When rhombohedral SnCo₄ (No. 166) (double counting: fixed, bands: r2scan, kelvin: 600) is calculated with r2SCAN+DMFT at 600 K with a fixed double counting, the magnetic-ion character at the poorer band edge in DMFT, set to 0 if gapless or if a wide band determines the gap is 0.00 %.
We ran DFT (r2SCAN) on the (1 1 -1) surface of monoclinic WTaFeMnSr₂Ba₂O₁₂ (No. 9) and found that its surface energy per unit area is 1.0 J/m^2.
We ran DFT (r2SCAN) on the (001) surface of LiAgSn2F10·2H2O (P1) and found that its surface energy per unit area is 0.2 J/m^2.
We ran r2SCAN+rVV10 on orthorhombic CoBiYS₅ (No. 67) (remark: the magnetic order is undecided) and found that its maximum atomic magnetic moment μ_max is 2.23 Bohr magnetons, its μ_0M_s is 0.00 T and its absolute spin polarisation at the Fermi level is 0.00 %.
When monoclinic ordered K₀.₅Li₀.₅O (No. 12) is calculated with AFQMC on cohesion (with the RPA's size correction), the AFQMC cohesive energy is 3.40 eV per atom and the proportion of the cohesion energy arising from correlation effects is 50 %.
When orthorhombic Zr₄BaSi₂ (No. 41) is calculated with DFT (r2SCAN), the maximum atomic magnetic moment μ_max is 0.26 Bohr magnetons, the μ_0M_s is 0.00 T, the absolute spin polarisation at the Fermi level is 0.00 % and the lowest energy among non-FM spin configurations, referenced to FM is -6 meV per magnetic atom.
We ran r2SCAN+rVV10 on triclinic HfO₇N₂ (No. 2) and found that its calculated energy gap is 3.2 eV.
We ran DFT (r2SCAN) on orthorhombic FeCa₂O₄ (No. 64) and found that its density is 4.04 g cm⁻³, its energy relative to competing phases is -5 meV/atom, its crystal binding energy relative to isolated atoms is 5.44 eV per atom and its total DOS at the Fermi energy is 0.12 per eV per atom.
When monoclinic SnZrHfO₆ (No. 14) is calculated with r2SCAN+rVV10, the average volume per atom is 12 A^3/atom.
We ran r2SCAN+rVV10 on AlSnO2 (I4/mmm) and found that its net magnetic moment μ is 0.0 μB/atom.
We ran r2SCAN+U on orthorhombic InCoCuO₄ (No. 38) and found that its E_f is -1.3 eV per atom.
When hexagonal Sc₂B (No. 194) is calculated with DFT (r2SCAN), the average volume per atom is 17 A^3/atom.
We ran r2SCAN+rVV10 on RhSbO3(TeO3) (P1) and found that its density is 6.12 g cm⁻³, its energy relative to competing phases is 118 meV/atom and its crystal binding energy relative to isolated atoms is 4.30 eV per atom.
We ran DFT (r2SCAN) on Mn2Ni2SiAs (Pmc21) and found that its net magnetic moment μ is 1.2 μB/atom.
We ran DFT (PBEsol) on cubic SrC₂ (No. 205) and found that its E_f is 0.1 eV per atom. In the lab, SrC2 (I4/mmm) shows a formation enthalpy of -18 kcal/mol (298 K).
When MnFeSc2O6 (P21/m) is calculated with r2SCAN+U, the E_f is -2.9 eV per atom.
When monoclinic RhYLa₂O₆ (No. 14) is calculated with DFT (r2SCAN), the E_f is -3.0 eV per atom.
When the (1 0 5) surface of tetragonal Mn₃Cr₂ (No. 139) is calculated with r2SCAN+rVV10, the workfunction is 4.7 eV.
We ran DFT (r2SCAN) on trigonal Sn₂Co₂Ge (No. 164) and found that its E_f is 0.0 eV per atom.
When NiAs-type NiTe is calculated with DFT (r2SCAN), the compression modulus is 107 GPa. Experimentally, it has a bulk modulus of 103 GPa.
When orthorhombic Co₂MnO₆H (No. 31) is calculated with DFT (r2SCAN), the shear modulus μ is 146 GPa and the Young's modulus is 359 GPa.
When hexagonal TiAs (No. 194) (nonmagnetic calculation) is calculated with DFT (r2SCAN), the E_f is -1.1 eV per atom.
When the (1 1 0) surface of chalcopyrite MgSiN₂ is calculated with r2SCAN+rVV10, the ionisation energy is 5.5 eV.
When BaAu2(AsO4)2 (P-1) is calculated with hybrid DFT (HSE06), the calculated min. direct gap is 2.55 eV.